Computed values

B2 YCu
functional: r²SCAN+rVV10, from the optical spectrum
plasma energy of the free electrons: 5.40 eV

Ca3Ni2Ga3 [Cmcm]
functional: r²SCAN, from the optical spectrum
plasma energy of the free electrons: 3.43 eV